Computed values

Formula & Case & Theory & Remark & log10 of the site-normalized net reaction rate in s⁻¹ at 150 °C, with competing channels neglected & log10 of the site-normalized net reaction rate in s⁻¹ at 250 °C, with competing channels neglected & log10 of the site-normalized net reaction rate in s⁻¹ at 350 °C, with competing channels neglected & log10 of the site-normalized net reaction rate in s⁻¹ at 450 °C, with competing channels neglected \\
\hline
amorphous Si$_{2}$N$_{2}$O with surface coverages of 1.7 nm⁻² for NH$_{2}$, 3.4 nm⁻² for OH and 3.4 nm⁻² for NH & reaction O-H* + SiH3Me → O-SiH2Me* + H2 (SiH3Me = methylsilane), 1.18 nm² supercell, gas pressure 10 Pa & transition-state theory on rev-vdW-DF2//r2SCAN+rVV10 & this method missed its lab check on sticking probabilities; its edge-sharing tetrahedra may be unusually reactive; one patch of a glass that a learned potential made; the slab has a lower form & -10.7 & -8.6 & -7.1 & -6.0 \\
amorphous SiO$_{2}$ with 4.1 OH/nm² & reaction O-H* + Hf(MeCp)2Me(OMe) → O-Hf(MeCp)2(OMe)* + CH4 (Hf(MeCp)2Me(OMe) = methoxo(methyl)bis(methylcyclopentadienyl)hafnium), 1.45 nm² supercell, gas pressure 10 Pa & transition-state theory on ωB97M-V//r2SCAN+rVV10 & r2SCAN+rVV10 missed its lab check on sticking probabilities; a lower path may exist; one patch of a glass that a learned potential made; the reference surface relaxed to a lower form; the slab has a lower form; with estimated vibrations & 1.3 & 2.1 & 1.2 & 0.6 \\